Simulation summary

compound & space group & theory & mean atomic volume [A^3/atom] \\
\hline
Mn$_2$RhIr & P4/mmm & DFT-PBE & 13.3 \\
NaLaMgH$_6$ & P3 & DFT-r2SCAN & 11.1 \\